Simulation summary

When one impact of a neutral 25 eV Ar atom on (-111)-oriented hydroxylated monoclinic HfO$_2$ with 2.3 terminal and 2.3 bridging OH per nm², after 4.6 per nm² of its OH were swapped for Cl (perpendicular impact on a slab at 0 K, lateral offsets of 0.71 Å from Cl lying 1.5 Å above the uppermost host atom and 0.86 Å from Hf lying 0.8 Å below it, depth positive below that atom) is calculated with r²SCAN molecular dynamics (remark: one trajectory, not a mean), the lattice kinetic energy of the slab at time 219.7 fs is 6.00 eV.